DFT results

TaTiGe in No. 139 / PBEsol / bulk modulus 179 GPa